{"compound": "Sn₅Si₇", "space_group": "P3m1", "system": "+1.6% biaxial strain in the (10-10) plane", "method": "GGA-PBEsol", "computed bandgap [eV]": 0.00}
{"compound": "filled skutterudite LaFe₄P₁₂", "system": "+2.25% biaxial strain in the (001) plane", "method": "MACE-MPA-0 (machine-learned potential)", "E(ε) − E(0) [meV per atom]": 16.54, "mean in-plane normal stress in the tension-positive convention [GPa]": 7.984}
{"compound": "ordered Ba₀.₅Sr₀.₅HfO₃", "space_group": "Fm3̄m", "method": "revPBE", "remark": "doubtful", "reciprocal of the direction-averaged inverse hole effective mass [m₀]": 1.287}
{"compound": "Ca₂TiMnO₆", "space_group": "P4/mmm", "method": "r²SCAN", "remark": "not the ground state", "largest atomic spin magnetic moment [μ_B]": 2.668}
{"compound": "Cu₂SeBr₂", "space_group": "Pmmm", "system": "at 2 GPa", "method": "r2SCAN+rVV10", "D(E) averaged from about 0.2 eV below to about 0.2 eV above EF [states/eV per atom]": 0.751}
{"compound": "CuAu-I-type GaAs₀.₅Sb₀.₅", "system": "-2.4% biaxial strain in the (001) plane", "method": "r²SCAN", "lowest Γ-point phonon frequency excluding acoustic modes (imaginary reported as negative) [cm^-1]": 64.79}
{"compound": "2H-WTe₂", "system": "+1.5% uniaxial strain along [1-100]", "method": "rVV10", "lowest Γ-point phonon frequency excluding acoustic modes (imaginary reported as negative) [cm^-1]": 20.62}
{"compound": "TiTaN₂", "space_group": "P4/mmm", "method": "AM05", "D(E) averaged from about 0.2 eV below to about 0.2 eV above EF [states/eV per atom]": 0.445, "avg. Fermi velocity vF [10⁵ m/s]": 8.089}
{"compound": "scheelite SrWO4", "space_group": "I41/a", "method": "GGA-PBEsol", "remark": "doubtful", "reciprocal of the direction-averaged inverse hole effective mass [m₀]": 2.404}
{"compound": "Ba₂AsTaS₆", "space_group": "R3̄", "method": "PET-OMat-S (machine-learned potential)", "remark": "without LO-TO splitting", "highest-frequency Γ mode without LO–TO splitting [cm^-1]": 389}
{"compound": "Nb₄CN₃", "space_group": "Cmmm", "system": "+1.5% shear strain between [001] and [100]", "method": "GGA-PBE", "D(E) averaged from about 0.2 eV below to about 0.2 eV above EF [states/eV per atom]": 0.413, "E(ε) − E(0) [meV per atom]": 1.711, "shear stress [GPa]": 3.332}
{"compound": "rutile GeO₂", "system": "-2% biaxial strain in the (001) plane", "method": "RPBE", "reciprocal of the direction-averaged inverse hole effective mass [m₀]": 1.335, "E(ε) − E(0) [meV per atom]": 6.878, "mean in-plane normal stress in the tension-positive convention [GPa]": -5.718}